PtCoO2 (0001)/Ti2AlC (0001) junction by r2SCAN+rVV10 → interfacial work of separation 7.62 J/m^2, shortest nearest-neighbor distance across the interface 2.37 angstrom, work function difference (PtCoO2 minus Ti2AlC) 0.89 eV
BaSb2O6 (10-12)/Sc2S3 (001) junction by r2SCAN+rVV10 → interfacial work of separation 1.02 J/m^2, shortest nearest-neighbor distance across the interface 1.89 angstrom, interfacial dipole energy 0.22 eV
Fd-3m Si(110) on P-4m2 Si3Ge(112) [diamond structure (110)] by r2SCAN+rVV10 → interfacial work of separation 3.55 J/m^2, distance between the closest film and substrate atoms 2.35 angstrom, dipole at the interface 0.06 eV
NiB (110)/LaCuO2 (01-12) junction by r2SCAN+rVV10 (remark: this method failed a lab check: work of separation) → interfacial work of separation 1.74 J/m^2
CuAl2 (110)/rhombohedral Ga2O3 (0001) junction by r2SCAN+rVV10 (remark: this method failed a lab check: work of separation) → interfacial work of separation 2.23 J/m^2
Al4C3 (0001)/rhombohedral InSe (0001) junction by r2SCAN+rVV10 → interfacial work of separation 0.30 J/m^2, shortest nearest-neighbor distance across the interface 3.32 angstrom, interfacial dipole energy -0.08 eV
IrSi (011) with a K (110) overlayer by r2SCAN+rVV10 → interfacial work of separation 1.29 J/m^2, W_ad (capped at 2γ_metal) 0.26 J/m^2, angle of contact 0 deg, interface spacing 2.05 angstrom
MgMoO4 (010)/Al2TiO5 (010) junction by r2SCAN+rVV10 → interfacial work of separation 0.80 J/m^2, shortest nearest-neighbor distance across the interface 1.95 angstrom, interfacial dipole energy -0.65 eV
YIr2 (110)/Rh2P (110) junction by r2SCAN+rVV10 → interfacial work of separation 3.87 J/m^2, shortest nearest-neighbor distance across the interface 2.23 angstrom, work function difference (YIr2 minus Rh2P) -0.38 eV
Hf3Te2 (001)/InSb (110) junction by r2SCAN+rVV10 (remark: this method failed a lab check: work of separation) → interfacial work of separation 0.26 J/m^2
ZrSe3 (001)/AgCuS (010) junction by r2SCAN+rVV10 → interfacial work of separation 0.29 J/m^2, shortest nearest-neighbor distance across the interface 3.45 angstrom, interfacial dipole energy -0.32 eV
PdSb2 (110)/MgS (100) junction by r2SCAN+rVV10 (remark: this method failed a lab check: work of separation) → interfacial work of separation 0.33 J/m^2